First-principles data

RuWCN (Pmm2) by PBEsol -> mass density 12.97 g/cm^3, mean nearest-neighbour distance 2.144 Å, cell parameter a 2.808 Å, b-axis length 2.924 Å, unit-cell parameter c 4.848 Å, average of the 6 shortest interatomic distances from the Ru site 2.175 Å
S (sulfur) (P3_121, #152) by PBE -> mass density 1.566 g/cm^3, mean nearest-neighbour distance 2.071 Å, unit-cell parameter c 4.406 Å, average of the 2 shortest interatomic distances from the S site 2.071 Å; vs measured: S (S8 molecular solid, Fddd): density 2.07 g/cm³ (298 K)
Pb3SnTi2O9 (Pmm2) by r²SCAN -> mass density 8.286 g/cm^3, mean nearest-neighbour distance 2.038 Å, cell parameter a 3.978 Å, b-axis length 11.86 Å, unit-cell parameter c 4.164 Å, average of the 6 shortest interatomic distances from the Sn site 2.053 Å
Pt4GeSn (P-6m2) by r²SCAN -> mass density 16.48 g/cm^3, mean nearest-neighbour distance 2.654 Å, cell parameter a 4.470 Å, unit-cell parameter c 5.657 Å, average of the 3 shortest interatomic distances from the Sn site 2.581 Å
MgAuP (Pnma, #62) by PBE -> mass density 7.782 g/cm^3, mean nearest-neighbour distance 2.540 Å, cell parameter a 7.193 Å, b-axis length 3.931 Å, unit-cell parameter c 7.615 Å, average of the 4 shortest interatomic distances from the Au site 2.608 Å
AlGaAs2 (Cm, #8) by PBEsol -> mass density 4.488 g/cm^3, mean nearest-neighbour distance 2.452 Å, cell parameter a 14.88 Å, b-axis length 4.001 Å, unit-cell parameter c 9.556 Å, β (conventional cell) 105.8 deg
RhIr2NbO8 (Imm2, #44) by PBEsol -> mass density 9.030 g/cm^3, mean nearest-neighbour distance 1.966 Å, cell parameter a 6.445 Å, b-axis length 6.564 Å, unit-cell parameter c 6.157 Å, average of the 6 shortest interatomic distances from the Rh site 1.976 Å
SiGa (F-43m, #216) by LDA -> mass density 3.849 g/cm^3, mean nearest-neighbour distance 2.393 Å, cell parameter a 5.526 Å, closest interatomic contact involving gallium 2.393 Å
Ga4AlN5 (I-4m2, #119) by PBE -> mass density 5.411 g/cm^3, mean nearest-neighbour distance 1.950 Å, cell parameter a 3.198 Å, unit-cell parameter c 22.56 Å, average of the 4 shortest interatomic distances from the N site 1.957 Å
cubic double perovskite barium iron molybdate by PBE -> mass density 6.464 g/cm^3, mean nearest-neighbour distance 2.157 Å, cell parameter a 8.127 Å, average of the 6 shortest interatomic distances from the Fe site 2.104 Å; vs measured: a = 8.07 Å (cubic double perovskite)
BP (boron phosphide) (R-3m, #166) by PBE -> mass density 2.941 g/cm^3, mean nearest-neighbour distance 1.870 Å, cell parameter a 3.219 Å, unit-cell parameter c 15.77 Å, average of the 4 shortest interatomic distances from the B site 1.917 Å; vs measured: BP (F-43m): density 2.9 g/cm³
TiRu (P4/nmm) by PBEsol -> mass density 8.513 g/cm^3, mean nearest-neighbour distance 2.519 Å, cell parameter a 3.091 Å, unit-cell parameter c 6.083 Å, average of the 9 shortest interatomic distances from the Ru site 2.719 Å
Nb6RhPt (P4/mmm, #123) by r²SCAN -> mass density 10.35 g/cm^3, mean nearest-neighbour distance 2.742 Å, cell parameter a 3.877 Å, unit-cell parameter c 9.127 Å, average of the 12 shortest interatomic distances from the Nb site 2.910 Å
Co2NiIn (I4/mmm, #139) by PBE -> mass density 9.194 g/cm^3, mean nearest-neighbour distance 2.615 Å, cell parameter a 3.698 Å, unit-cell parameter c 7.696 Å, average of the 12 shortest interatomic distances from the In site 2.651 Å
In2Ga3AuAs6 (P3m1, #156) by LDA -> mass density 6.237 g/cm^3, mean nearest-neighbour distance 2.472 Å, cell parameter a 4.077 Å, unit-cell parameter c 20.07 Å, average of the 4 shortest interatomic distances from the As site 2.502 Å
Zn3InAlO6 (R3m, #160) by PBE -> mass density 5.489 g/cm^3, mean nearest-neighbour distance 1.977 Å, cell parameter a 3.295 Å, unit-cell parameter c 41.89 Å, average of the 5 shortest interatomic distances from the Al site 1.900 Å
TeMoO6 (P4/mmm) by PBEsol -> mass density 4.884 g/cm^3, mean nearest-neighbour distance 1.890 Å, cell parameter a 3.788 Å
Cs2MoZnF6 (Fm-3m) by PBE -> mass density 3.752 g/cm^3, mean nearest-neighbour distance 2.382 Å, cell parameter a 9.858 Å, average of the 6 shortest interatomic distances from the Zn site 2.953 Å
HgSb4 (P2_1/c, #14) by PBE -> mass density 6.622 g/cm^3, mean nearest-neighbour distance 2.840 Å, cell parameter a 6.552 Å, b-axis length 5.516 Å, unit-cell parameter c 9.663 Å, β (conventional cell) 99.05 deg
In4AlGa3N7As (Pm, #6) by PBE -> mass density 6.056 g/cm^3, mean nearest-neighbour distance 2.049 Å, cell parameter a 8.178 Å, b-axis length 3.457 Å, unit-cell parameter c 8.431 Å, β (conventional cell) 92.68 deg
CoPtF4 (Cmmm, #65) by PBE -> mass density 6.699 g/cm^3, mean nearest-neighbour distance 2.062 Å, cell parameter a 7.010 Å, b-axis length 7.134 Å, unit-cell parameter c 3.272 Å, average of the 6 shortest interatomic distances from the Pt site 2.250 Å
vanadium dioxide(R) by PBEsol -> mass density 4.762 g/cm^3, mean nearest-neighbour distance 1.907 Å, cell parameter a 4.540 Å, unit-cell parameter c 2.806 Å, average of the 6 shortest interatomic distances from the V site 1.911 Å; vs measured: density 4.65 g/cm³ (C4 (rutile type)), a = 4.549 Å (tetragonal)
CdHgSe2 (P-4m2) by PBEsol -> mass density 6.830 g/cm^3, mean nearest-neighbour distance 2.644 Å, cell parameter a 4.331 Å, unit-cell parameter c 6.106 Å, average of the 4 shortest interatomic distances from the Hg site 2.659 Å
CsNa3S2 (C2/m, #12) by PBEsol -> mass density 2.595 g/cm^3, mean nearest-neighbour distance 2.845 Å, cell parameter a 16.50 Å, b-axis length 4.507 Å, unit-cell parameter c 10.31 Å, β (conventional cell) 117.4 deg
Zn5STe4 (R3m) by PBE -> mass density 5.231 g/cm^3, mean nearest-neighbour distance 2.577 Å, cell parameter a 4.278 Å, unit-cell parameter c 52.24 Å, average of the 4 shortest interatomic distances from the Zn site 2.619 Å
KSrHfBiO6 (F-43m, #216), under biaxial strain of +0.75% in the (001) plane by PBEsol -> mass density 7.093 g/cm^3, mean nearest-neighbour distance 2.236 Å, distance from bismuth to the closest atom in its first coordination shell 2.070 Å, first-shell Bi bond distance (max.) 2.093 Å, strain along the (001) plane normal -0.293 %
BaSrTi2O6 (BST50) (Fm-3m, #225), under biaxial strain of -2.4% in the (110) plane by LDA -> mass density 6.001 g/cm^3, mean nearest-neighbour distance 2.080 Å, distance from titanium to the closest atom in its first coordination shell 1.906 Å, first-shell Ti bond distance (max.) 1.945 Å, strain along the (110) plane normal 1.573 %
NbSe2 (niobium diselenide) (R-3m, #166) by PBE+D3(BJ) -> mass density 6.517 g/cm^3, mean nearest-neighbour distance 2.597 Å, cell parameter a 3.415 Å, unit-cell parameter c 18.98 Å, average of the 6 shortest interatomic distances from the Nb site 2.597 Å; vs measured: NbSe2 (P63/mmc): density 6.3 g/cm³
Mg2ZnO3 (C2/m, #12), C2/m ordering, 44% unlike pairs by r²SCAN -> mass density 4.761 g/cm^3, mean nearest-neighbour distance 2.098 Å, cell parameter a 15.51 Å, b-axis length 2.989 Å, unit-cell parameter c 5.168 Å, β (conventional cell) 109.4 deg
TaC (P63/mmc), started as wurtzite by PBEsol -> mass density 12.43 g/cm^3, mean nearest-neighbour distance 2.126 Å, cell parameter a 3.682 Å, unit-cell parameter c 4.391 Å, closest interatomic contact involving tantalum 2.126 Å; vs measured: TaC (Fm-3m): density 14.3 g/cm³ (298 K)
perovskite potassium magnesium fluoride (Pm-3m, #221), under biaxial strain of +2% in the (001) plane by PBEsol -> mass density 3.068 g/cm^3, mean nearest-neighbour distance 2.168 Å, distance from magnesium to the closest atom in its first coordination shell 1.972 Å, first-shell Mg bond distance (max.) 2.033 Å, strain along the (001) plane normal -1.065 %; vs measured: unstrained KMgF3 (Pm-3m): density 3.2 g/cm³
TiRuNiPt (P4mm) by PBEsol -> mass density 12.36 g/cm^3, mean nearest-neighbour distance 2.566 Å, cell parameter a 3.128 Å, unit-cell parameter c 5.530 Å, average of the 14 shortest interatomic distances from the Pt site 2.798 Å